Simulation summary

[r2SCAN+rVV10] OH-terminated amorphous SiO₂ (4.1 OH nm⁻²), reaction C4H11O3Si* + H* → Si(nBu)(OH)3 at a full inhibitor layer of butyltrihydroxysilane (bound by Si(nBu)(OH)3 + H* → SiC4H11O2* + H2O; 2.8 per nm²), in-plane cell area 1.45 nm² (remark: one patch of a glass that a learned potential made; the saddle covers only part of the step; the slab has a lower form): H–O separation at the saddle point for the bond that forms = 0.96 angstrom, O–Si separation at the saddle point for the bond that forms = 1.68 angstrom, dTS(O–H) of the bond cleaved in the reaction = 2.01 angstrom, dTS(O–Si) of the bond cleaved in the reaction = 2.57 angstrom, lower limit of the transition-state imaginary frequency = 85 cm⁻¹, ZPVE contribution to the activation energy = -0.06 eV